Simulation summary

Q: What does r2SCAN give for Rh3F4 (Cmmm)?
A: The energy of formation is -1.06 eV/atom.

Q: What does r2SCAN give for Y2WN4 (Pnma)?
A: The energy of formation is -1.44 eV/atom.

Q: What does r2SCAN give for TaPd2Ge3 (P2_12_12_1)?
A: The energy of formation is -0.20 eV/atom.

Q: What does r2SCAN give for Cu2ZrO4 (P2)?
A: The energy of formation is -2.00 eV/atom.

Q: What does r2SCAN give for HfTa2W3 (R3m)?
A: The energy of formation is -0.09 eV/atom.

Task: estimate the r2SCAN result for CrSb2O4 (P4_2/mbc).
Answer: energy of formation -1.59 eV/atom

Task: estimate the r2SCAN result for SrCr3Si (P2_1/m).
Answer: energy of formation -0.11 eV/atom

Q: What does r²SCAN+rVV10 give for CoHfS3 (P4/mmm)?
A: The energy of formation is -0.96 eV/atom.